Calculated properties

formula; system; method; remark; ⁶⁹Ga isotropic hyperfine coupling [MHz]; anisotropic part (A∥ − a_iso)/2 of the ⁶⁹Ga hyperfine interaction [MHz]
gallium nitride (GaN); Fe_Ga-P_N pair, charge 0, spin 5/2, about C3v symmetry, nucleus: Ga with 4 N at 1.96 to 1.97 Å, 5.54 Å from the atom with the most spin; r²SCAN on HSE06 geometries; "the isotropic part lacks core polarization; in a test radical the isotropic part was over 25% off the all-electron value"; -2.89; 0.14